At the r2SCAN+rVV10 level, a free-standing (210) film of 8 cation layers cut from antipolar orthorhombic (Pbca) Hf0.5Zr0.5O2 (indexed on a 10.0 × 5.2 × 5.1 Å cell, Hf and Zr in alternate planes, with 6 H2O taken up on each face per 73 Å² cell) (remark: not checked against measurements; sensitive to the arrangement of H) shows a mean bond length of O bound to 3 cations (at the face with the lower vacuum level) of 2.10 Å, a mean Bader charge of O bound to 3 cations (at the face with the lower vacuum level) of -1.32 e, a mean bond length of OH bound to 1 cation (at the face with the lower vacuum level) of 2.10 Å, a mean Bader charge of OH bound to 1 cation (at the face with the lower vacuum level) of -0.68 e, a mean bond length of OH bound to 2 cations (at the face with the lower vacuum level) of 2.19 Å and a mean Bader charge of OH bound to 2 cations (at the face with the lower vacuum level) of -0.70 e.